{"compound": "cubic diamond (carbon)", "system": "interstitial tungsten atom", "method": "DD-RSH-CAM", "remark": "a lower state may be missing; not converged with the cell's size; this method missed its lab check on levels", "free-to-bound emission linewidth at room temperature (electron capture in charge state +1) [eV]": 0.50}
{"compound": "amorphous phase of InGaZnO₄ (3 K/ps quench)", "system": "O atom (bonded to 1 In, 1 Ga and 1 Zn at 1.92 to 2.10 Å), pristine structure from quench run 3", "method": "HSE06 on r2SCAN geometries", "remark": "such values missed their lab check; a learned potential made the glass; the sign means little, as η is near 1", "¹⁷O NMR quadrupolar coupling parameter C_Q [MHz]": 3.56}
{"compound": "one Na atom on a free-standing 1H-NbS₂ monolayer with a top-bottom S vacancy pair at the closest possible separation", "system": "at its landing site", "method": "rev-vdW-DF2", "remark": "the same calculation in r2SCAN+rVV10 missed its lab check", "atom–sheet distance, measured from the sheet's mid-plane [angstrom]": 3.06}
{"compound": "initially bare amorphous HfO2, after replacing 5.0 O per nm² by 2 Br each", "system": "1.20 nm² cell", "method": "RPBE//r2SCAN+rVV10", "remark": "a rebuilt layer, which a real surface needn't reach; one patch of a glass that a learned potential made", "E_vac(modified) − E_vac(unmodified), each relative to the potential deep in the slab [eV]": 1.13}
{"compound": "α-quartz silica", "system": "silicon vacancy, charge -1, spin 1/2, about C1 symmetry, nucleus: O with 1 O at 1.44 Å and 1 Si at 1.64 Å, 2.62 Å from the atom with the most spin", "method": "DD-PBE0 on HSE06 geometries", "remark": "this charge is never the stable one", "a_iso(¹⁷O) [MHz]": -15.4, "oxygen-17 anisotropic hyperfine constant b, defined by A∥ = a + 2b [MHz]": -4.65, "¹⁷O quadrupolar coupling constant C_Q [MHz]": -16.4, "Voronoi atomic spin population ρ [electrons]": 0.024}
{"compound": "Si(001)(2×1)-H", "system": "band of the wag of BH2 bonded to two Si (mixed with the antisymmetric Si-B stretch of BH2 bonded to two Si; bend of SiH bonded to B and two Si; one mode per cell) at the reacting site after the step BH3(g) + H* → BH2* + H2(g) (at a surface Si atom), 2.4 nm² surface cell", "method": "PBEsol", "remark": "not checked against measurements; the product may have lower forms; rough, from few k-points", "infrared intensity per cell, sum of the two in-plane polarizations [km/mol]": 0.4}
{"compound": "one Au atom on free-standing pristine monolayer 1H-WSe2, at 6% biaxial tension", "method": "r2SCAN+rVV10", "remark": "not checked against measurements", "barrier to cross the sheet from its landing position [eV]": 1.18}
{"compound": "gallium antimonide", "space_group": "F-43m, #216", "system": "interstitial helium at an intrinsic stacking fault on the (111) plane, q = 0", "method": "HSE06 on r2SCAN geometries", "remark": "not checked against measurements", "ΔE_seg, most favourable site in the fault, negative values favouring segregation [eV]": -0.130}
{"compound": "gas-phase dissociation HfEt(NMe2)3⁻ → Hf(NMe2)3⁻ + C2H5", "method": "ωB97M-V//ωB97X-D3(BJ)", "remark": "not checked against measurements; the ion is at best metastable", "energy of dissociation at 0 K [eV]": 2.47}
{"compound": "isolated neutral C–K atom pair", "system": "lowest potential curve found, separated-atom asymptote set to zero", "method": "scalar-relativistic LDA", "remark": "not checked against measurements", "pair potential V(r) at r = 0.8 Å [eV]": 70.38, "pair potential V(r) at r = 0.9 Å [eV]": 41.19, "pair potential V(r) at r = 1 Å [eV]": 24.36, "pair potential V(r) at r = 1.1 Å [eV]": 14.67, "pair potential V(r) at r = 1.2 Å [eV]": 9.045, "pair potential V(r) at r = 1.3 Å [eV]": 5.665}
{"compound": "amorphous In-Ga oxide (In:Ga = 1:1)", "system": "O atom (bonded to 3 In and 1 Ga; 3.13 Å from the defect) at an O vacancy holding one H (charge +1; as H on metal; the missing O was bonded to 3 In; nearest metals In at 2.0 Å, In at 2.2 Å, In at 2.5 Å, Ga at 3.4 Å and In at 3.4 Å)", "method": "HSE06 on r2SCAN geometries", "remark": "such values missed their lab check; a learned potential made the glass", "¹⁷O NMR quadrupolar coupling parameter C_Q [MHz]": -2.48}
{"compound": "SnNb₃S₆", "space_group": "P6₃/mcm, #193", "system": "geometry optimized at the r²SCAN level", "method": "r2SCAN + Boltzmann transport with a constant mean free path", "remark": "not checked against measurements", "orbital contribution to the transverse MR ratio (3-axis avg., B·λ = 100 T·nm) [%]": 2.1, "orbital contribution to the transverse MR ratio (3-axis avg., B·λ = 1000 T·nm) [%]": 54, "relative resistivity change from orbital motion in a longitudinal magnetic field, averaged over three axes at Bℓ = 100 T nm [%]": 0.24, "relative resistivity change from orbital motion in a longitudinal magnetic field, averaged over three axes at Bℓ = 1000 T nm [%]": 1.3}
{"compound": "Ru(0001)-(2×2) with 0.25 ML of O in hcp sites", "system": "surface Ru atom (bonded to 9 Ru, and to Cl of the adsorbate; 1.2 Å below the adsorbate-free surface's top heavy atom) beside intact adsorbed AlCl3, surface concentration Γ = 0.99 nm⁻²", "method": "PBEsol ΔSCF on r2SCAN+rVV10 geometries", "remark": "its lab check passed, but had no case like this", "Ru 3d5/2 core-level binding energy relative to E_F (calibrated against one experimental peak) [eV]": 279.71, "Ru 3d5/2 CLS relative to the substrate component [eV]": -0.28}
{"compound": "rhombohedral barium titanate", "system": "boron dopant on an oxygen site, under the most favourable growth conditions for the dopant, Δμ_B = -0.75 eV and Δμ_O = -4.62 eV relative to the elemental phases", "method": "r2SCAN with HSE06 band edges", "remark": "not checked against measurements", "E_form at the VBM (q = +4) [eV]": -9.47, "E_form at the VBM (q = +3) [eV]": -6.01, "E_form at the VBM (q = +2) [eV]": -2.08, "E_form at the VBM (q = -1) [eV]": 8.00, "E_form at the VBM (q = -3) [eV]": 15.06}
{"compound": "gallium nitride", "system": "lead dopant on a gallium site, each chemical potential set to the energy per atom of the pure element", "method": "rev-vdW-DF2 with HSE06 band edges", "remark": "not checked against measurements", "formation energy with the Fermi level at midgap [eV]": 3.67, "lowest-formation-energy charge state at midgap [e]": 1}
{"compound": "Si dangling bond with mixed back-bonding (two C, one N) near nitrided-SiO₂-covered 4H-SiC(11-20)", "system": "0.6 Å into the 4H-SiC from interface 2, total charge 0, reaction: Si• + H2 → Si-H + H", "method": "HISS", "remark": "one path at one site in one model; the end was held apart, and is no minimum; the same calculation in HSE06 missed its lab check", "relative energy of the final state (zero: separated neutral dangling bond and H₂ gas molecule) [eV]": 0.84}
{"compound": "reaction Si(OH)₃(CH₃) + H₂O → CH₄ + Si(OH)₄ in aqueous solution", "system": "pure water as a continuum only, non-dissociated solutes at 1 mol/L", "method": "ωB97M-V/C-PCM//B3LYP-D4", "remark": "checked against only a few measurements", "Δ_rG(25 °C) [kJ mol⁻¹]": -107.6}
{"compound": "amorphous SiO2 with one OH group to six Si (modelled as Si36O75H6)", "system": "one CH4 molecule, at one cell's bottleneck, in a ring of 7 Si and 7 O atoms, centred 2.1 Å from the nearest atom of the undisturbed glass, closest contact H to O 2.04 Å", "method": "PBE0-D3(BJ) on r2SCAN+rVV10 geometries", "remark": "not checked against measurements; the glass is a bond-switching model; counted from a lower form of the glass; a lower path may be missing", "permeation energy barrier ΔE_perm (top of the easiest pathway through the glass, with the free gas as zero) [eV]": 1.72, "diffusion activation energy E_D (maximum along the most favourable pathway through the glass, measured from the most stable site) [eV]": 1.98}
{"compound": "Al2O3 on cation-terminated In0.5Ga0.5As(001)", "system": "As atom (bonded to 2 Ga at 2.42 to 2.49 Å and 2 In at 2.64 to 2.66 Å; 4.0 Å from the defect's centre; 7.8 Å into the In0.5Ga0.5As from the interface) at an As vacancy (charge +1; 7.9 Å into the In0.5Ga0.5As from the interface) in a stack", "method": "r2SCAN ΔSCF on HSE06 geometries", "remark": "atoms' shifts narrowly missed their lab check; one small model of the interface; the alloy is an ordered stand-in", "As 3d core-level shift relative to the same atom in the defect-free structure [eV]": 0.41}
{"compound": "near-interface trivalent silicon (two Si back bonds, one O back bond), Al₂O₃ on Si(001)", "system": "0.6 Å into the Si from interface 1, the upper (001) face of Si against Al2O3, total charge 0, reaction: Si• + H2O → Si-OH + H", "method": "RPBE", "remark": "one path at one site in one model; the released atom ends up bonded, not free; an end point may not be fully relaxed; more than one step, with one saddle converged; not checked against measurements", "activation energy of the reverse reaction [eV]": 0.55}
{"compound": "HF on As-dimer-terminated GaAs(100)-(2×2) with an H coverage of one per dimer", "system": "molecularly adsorbed at 0.78 per nm²", "method": "r2SCAN+rVV10", "minimum nonbonded H(ads)···As(surf) distance [angstrom]": 2.41, "largest Δd(F-H) on adsorption [angstrom]": 0.017}
{"compound": "amorphous indium zinc oxide with an atomic In:Zn ratio of 1:1", "system": "In atom (bonded to 6 O at 2.15 to 2.39 Å), pristine structure from quench run 1", "method": "LAK on r2SCAN geometries", "remark": "such values missed their lab check, which had only other elements; a learned potential made the glass", "¹¹⁵In quadrupolar coupling constant C_Q [MHz]": 145}
{"compound": "an isolated pair of neutral H and Zn atoms", "system": "lowest electronic state found, spin-unrestricted", "method": "scalar-relativistic r2SCAN", "S² expectation value at an internuclear distance of 0.6 Å": 0.75, "S² expectation value at an internuclear distance of 0.7 Å": 0.75, "S² expectation value at an internuclear distance of 0.8 Å": 0.75, "S² expectation value at an internuclear distance of 0.9 Å": 0.75, "S² expectation value at an internuclear distance of 1 Å": 0.75, "S² expectation value at an internuclear distance of 1.1 Å": 0.75}
{"compound": "P–O bond cleavage in PO(OH)₂-OSi(OH)₃ (a cluster model of phosphosilicate glass) by OH⁻ in aqueous solution", "system": "3 further explicit waters, etchant at 1 mol/L, an alternative to the lowest path found, dissociative path", "method": "PBE0-D3(BJ)/SMD//B3LYP-D4", "remark": "this method missed its lab check; rough, as a constrained structure stands in for a saddle", "Gibbs free energy barrier at 25 °C (largest rise from the reactants or any preceding minimum) [kJ mol⁻¹]": 137.9}
{"compound": "4-formula-unit SrTiO₃ perovskite supercell with 1 Ba substituted for Sr", "system": "stress-free, space group Pm", "method": "PBEsol", "remark": "not checked against measurements; a lower form of the perovskite cell exists", "minimum Γ-point optical phonon wavenumber (20-atom cell, without LO/TO splitting) [1/cm]": 35, "highest zone-centre optical phonon frequency in the 20-atom cell without LO-TO splitting [1/cm]": 814}
{"compound": "silver", "space_group": "Fm-3m, #225", "system": "free-standing (111) nanofilm (thickness 1.19 nm), 5 monolayers, 300 K, transport along [10-1]", "method": "RPBE on rescaled r2SCAN geometries", "remark": "not checked against measurements", "ballistic conductance normalised to width [G₀/nm]": 13.8, "specific ballistic conductance G_b/A [×10¹⁵ S/m²]": 0.878, "specific ballistic conductance (G/A) divided by its bulk value": 1.01, "conductivity relative to bulk at the same constant relaxation time": 0.982}
{"compound": "the gas-phase dissociative electron attachment e⁻ + CoEt(CO)3 → Co(CO)3⁻ + C2H5", "method": "r2SCAN-D4//ωB97X-D3(BJ)", "remark": "not checked against measurements; the double hybrid and the other functionals disagree", "thermochemical threshold at 0 K [eV]": -0.16}
{"compound": "near-interface oxygen vacancy in a-SiO₂/a-InGaZnO₄, structural model 2", "system": "5.4 Å into the amorphous SiO2 from interface 1, total charge 0, reaction: Si-Si + HF → Si-F + H-Si", "method": "HISS", "remark": "one path at one site in one model; not checked against measurements", "forward activation energy [eV]": 2.25, "activation energy of the reverse reaction [eV]": 3.14, "reaction energy ΔE_r (E_FS − E_IS) [eV]": -0.89}
{"compound": "SiGe (F-43m) with Al on 3.12% of the Si sites (7.3×10²⁰ cm⁻³)", "system": "ordered alloy, periodic array of neutral dopants, at the undoped r2SCAN lattice, no spin-orbit coupling", "method": "TASK on r2SCAN geometries", "remark": "not checked against measurements", "change in VBM energy due to doping, with the host atom cores as reference [eV]": 0.104, "fraction of spectral weight preserved at the valence band edge [%]": 97, "Al contribution to the valence band maximum [%]": 1.7, "change in CBM energy due to doping, with the host atom cores as reference [eV]": 0.055, "fraction of spectral weight preserved at the conduction band edge [%]": 99, "projection of the CBM state onto Al [%]": 0.5}
{"compound": "electron-impact cracking of SiFI gas to SiF⁺ + I + 2e⁻", "method": "B2GP-PLYP-D3(BJ)//ωB97X-D3(BJ)", "remark": "not checked against measurements", "thermochemical threshold at 0 K [eV]": 10.40}
{"compound": "clean (100)-oriented TiN surface", "system": "trimethoxy(propyl)silane adsorbed, surface cell area 1.16 nm²", "method": "transition-state theory on optB88-vdW//r2SCAN+rVV10", "remark": "not checked against measurements; crowded by its periodic images", "Arrhenius E_des for intact molecular desorption at 250 °C [eV]": 2.05, "log10 of the rate constant for non-dissociative desorption in s⁻¹ at 150 °C": -1.9, "log10 of the rate constant for non-dissociative desorption in s⁻¹ at 250 °C": 2.7, "log10 of the rate constant for non-dissociative desorption in s⁻¹ at 350 °C": 5.9, "log10 of the rate constant for non-dissociative desorption in s⁻¹ at 450 °C": 8.2}
{"compound": "reaction Ta((CH3)3CN)(N(CH3)2)3* → Ta((CH3)3CN)(CH3NCH2)(N(CH3)2)2* + H* on Al-terminated Al3Ta(110) precovered with 15.1 H per nm²", "system": "supercell area of 1.86 nm²", "method": "harmonic transition-state theory on RPBE//rev-vdW-DF2", "remark": "may be too fast, as any rise to the separated fragments isn't counted", "base-10 logarithm of the reaction probability per incident gas molecule at 300 °C, if not blocked by the layer": -31.0}